First-principles data

Q: What does HSE06 hybrid DFT give for substitutional aluminum on the lead site in rock-salt PbSe (space group Fm-3m, cubic) (remark: this method missed its lab check)?
A: The most positive thermodynamically stable charge state is 1 e and the minimum stable charge q$_{min}$ is 0.00 e.

Task: estimate the r2SCAN with HSE06 band edges result for a potassium interstitial in alpha-AlF$_{3}$ (remark: a lower state may be missing; a further charge may be stable).
Answer: most positive thermodynamically stable charge state 1 e and minimum stable charge q$_{min}$ 0.00 e